Computed values

Compound  Space group  Theory  States at the Fermi level [per eV per atom]
La4Si2Sb  #122  r²SCAN  0.93
VMo2Mn5B2  P4/mbm  r²SCAN  0.70
YNiRhSi2  #119  r²SCAN  0.45
Y2PdIn  #123  r²SCAN  0.50
Sr2In2Ge3  #12  r²SCAN  0.34
Fe3Ni  #71  r²SCAN  0.79
RhPtAgIn  #216  r²SCAN  0.20
Sc2Sn  #194  r²SCAN  0.46
TiVSi  Pnma  r²SCAN  0.60
Ca2Pd6Ge  R-3m  r²SCAN  0.22
ReAl6  Cmcm  r²SCAN  0.20
TaPd5Al4  #123  r²SCAN  0.41
ScGaSi  #63  r²SCAN  0.49
Sc2RhPd5  #55  r²SCAN  0.80
Ga13Al3  #1  r²SCAN  0.33
CaMg2Al  #63  r²SCAN  0.45
YTaFe4  #216  r²SCAN  0.59
Ni (nickel)  #139  r²SCAN  1.02
4Hb-tantalum diselenide  -  r²SCAN+rVV10  0.44
FeIr4Ga3  #123  r²SCAN  0.48
YMgSb  #139  r²SCAN+rVV10  0.34
Y2Pt4SnSi3  P-4m2  r²SCAN  0.51
Li2Pt3Sb2  #160  r²SCAN  0.43
Sc3PtIn3Sn2  #189  r²SCAN  0.69